Computed values

Task: estimate the LDA (VWN) result for LaMn₂Si₂C [P4/mmm] (treated as non-magnetic) (remark: doubtful: it includes the strain energy of another functional's geometry).
Answer: energy relative to the ferromagnetic start -0.68 meV per Mn atom

Task: estimate the SCAN result for LiGaMn₂O₆ [R3] (AFM stacking of FM (0001) layers) (remark: doubtful: it includes the strain energy of another functional's geometry).
Answer: energy relative to the ferromagnetic start -9.00 meV per Mn atom

Q: What does LDA+SOC give for MnGe [P6/mmm] (spins alternating (0001) planes) (remark: doubtful: it includes the strain energy of another functional's geometry)?
A: The energy relative to the ferromagnetic start is 14.47 meV per Mn atom.

Task: estimate the DFT-r2SCAN result for Cd₄MnPd₅ [P4/mmm] (AFM stacking of FM (110) layers) (remark: doubtful: it includes the strain energy of another functional's geometry).
Answer: energy relative to the ferromagnetic start -37.51 meV per Mn atom